At the vdW-DF2 level, HBr on O-terminated TiN(111), with 1 ML O in the next-layer N sites and 1/3 of the O atoms capped by H (molecularly adsorbed at 1.08 per nm²) (remark: not checked against measurements; an idealized termination; at best metastable, as a reacted form is lower in r2SCAN+rVV10) shows a ΔE_ads (negative means binding) of -0.28 eV.
According to rev-vdW-DF2//r2SCAN+rVV10, TiCl4 on the (111) face of fluorinated bixbyite In2O3 with 10.1 F/nm² (molecularly adsorbed at 0.56 per nm²) (remark: not checked against measurements; distant slab atoms move, so it may depend on the cell's size; one of several forms of this termination; at best metastable, as a reacted form is lower in r2SCAN+rVV10; a bond of the surface opens) has a ΔE_ads (negative means binding) of -1.44 eV.